Q: What does r2SCAN give for an H atom (neighbours Ga at 1.57 Å (which has 3 O), Zn at 2.08 Å (4 O); nearest O at 2.43 and 2.77 Å) at an O vacancy holding one H (charge -1; as H on metal; the missing O was bonded to 2 In, 1 Ga and 1 Zn; nearest metals Zn at 2.1 Å, Ga at 2.2 Å, In at 2.6 Å, Ga at 3.2 Å and In at 3.2 Å) in low-density amorphous structure of InGaZnO4 at 4.75 grams per cubic centimetre (remark: such values missed their lab check, which had only other elements; a learned potential made the glass; it may ionize in a larger cell; metals trap two of the electrons, and in HSE06 such forms are almost never as stable as charge +1; includes a lasting rearrangement of the glass)?
A: The ²H quadrupole coupling constant C_Q is 0.081 MHz and the asymmetry parameter of the nuclear quadrupole interaction is 0.11.